Computed values

## Al2O3 on Al0.25Ga0.75N(0001), Ga dangling bond (backed by three N) with added F (charge 0; 0.2 Å into the Al0.25Ga0.75N from the interface at the Ga face (0001) of Al0.25Ga0.75N; nearest its centre are F at 0.9 Å, Ga at 0.9 Å and N at 2.2 Å) in a stack
PBEsol on HSE06 geometries results
remark: atoms' shifts narrowly missed their lab check; one small model of the interface; the glass has partly ordered
initial-state Ga 2p binding-energy shift caused by the defect (one atom 0.9 Å from the defect's centre): 0.34 eV
initial-state N 1s binding-energy shift caused by the defect (one atom 2.2 Å from the defect's centre): 0.11 eV
initial-state N 1s binding-energy shift caused by the defect (one atom 2.3 Å from the defect's centre): 0.24 eV
initial-state N 1s binding-energy shift caused by the defect (one atom 2.4 Å from the defect's centre): 0.31 eV
initial-state Al 2p binding-energy shift caused by the defect (one atom 2.7 Å from the defect's centre): -0.02 eV
initial-state O 1s binding-energy shift caused by the defect (one atom 2.9 Å from the defect's centre): -0.23 eV

## amorphous SiO2 on amorphous InGaZnO4 (model 2), O vacancy with added F (charge +1; 3.5 Å into the amorphous InGaZnO4 from the interface; nearest its centre are F at 0.0 Å, Ga at 2.1 Å and Zn at 2.1 Å) in a stack
PBEsol on HSE06 geometries results
remark: atoms' shifts narrowly missed their lab check; one small model of the interface
initial-state Ga 2p binding-energy shift caused by the defect (one atom 2.1 Å from the defect's centre): 0.59 eV
initial-state Zn 2p binding-energy shift caused by the defect (one atom 2.1 Å from the defect's centre): 0.66 eV
initial-state In 3d binding-energy shift caused by the defect (one atom 2.2 Å from the defect's centre): 0.61 eV
initial-state O 1s binding-energy shift caused by the defect (one atom 2.9 Å from the defect's centre, the lower in value of 2 sorts there): 0.31 eV
initial-state O 1s binding-energy shift caused by the defect (one atom 2.9 Å from the defect's centre, the higher in value of 2 sorts there): 0.47 eV
initial-state O 1s binding-energy shift caused by the defect (one atom 3.0 Å from the defect's centre, the lower in value of 2 sorts there): 0.30 eV

## Al2O3 on (0001) GaN, Ga vacancy (charge -1; spin moment 2 μB; 6.1 Å into the GaN from the interface at the Ga face (0001) of GaN; nearest its centre are N at 2.0 Å, N at 2.1 Å and N at 2.2 Å) in a stack
PBEsol on HSE06 geometries results
remark: atoms' shifts narrowly missed their lab check; one small model of the interface; the glass has partly ordered
initial-state Ga 2p binding-energy shift caused by the defect (one atom 3.1 Å from the defect's centre, the 2nd highest in value of 3 sorts there): -0.53 eV
initial-state Ga 2p binding-energy shift caused by the defect (one atom 3.1 Å from the defect's centre, the highest in value of 3 sorts there): -0.36 eV
initial-state Ga 2p binding-energy shift caused by the defect (one atom 3.2 Å from the defect's centre, the 3rd highest in value of 3 sorts there): -0.62 eV
initial-state Ga 2p binding-energy shift caused by the defect (one atom 3.2 Å from the defect's centre, the 2nd highest in value of 3 sorts there): -0.56 eV
initial-state Ga 2p binding-energy shift caused by the defect (mean over 5 atoms 3.2 Å from the defect's centre, the highest in value of 3 sorts there): -0.41 eV
initial-state N 1s binding-energy shift caused by the defect (one atom 3.2 Å from the defect's centre): -0.26 eV

## amorphous HfO2/amorphous InGa3Zn2O8 heterostructure, O vacancy with 2 N in place of 2 O beside it (charge 0; 0.2 Å into the amorphous InGa3Zn2O8 from the interface; nearest its centre are N at 1.2 Å, Ga at 1.2 Å and Hf at 1.8 Å) in a stack
PBEsol on HSE06 geometries results
remark: atoms' shifts narrowly missed their lab check; one small model of the interface; includes a wider rearrangement of the stack; atoms move off their sites
initial-state Ga 2p binding-energy shift caused by the defect (one atom 2.9 Å from the defect's centre): 0.06 eV
initial-state O 1s binding-energy shift caused by the defect (one atom 3.0 Å from the defect's centre): -0.10 eV
initial-state Hf 4f binding-energy shift caused by the defect (one atom 3.7 Å from the defect's centre): -0.26 eV
initial-state O 1s binding-energy shift caused by the defect (one atom 3.7 Å from the defect's centre): 0.19 eV
initial-state O 1s binding-energy shift caused by the defect (one atom 3.8 Å from the defect's centre, the lower in value of 2 sorts there): -0.02 eV
initial-state O 1s binding-energy shift caused by the defect (one atom 3.8 Å from the defect's centre, the higher in value of 2 sorts there): 0.19 eV